orthorhombic AlGaPAs [Pmm2], -1% (001) biaxial strain by LDA -> energy difference ΔE with respect to the unstrained lattice 1.705 meV per atom, mean in-plane normal stress in the tension-positive convention -1.302 GPa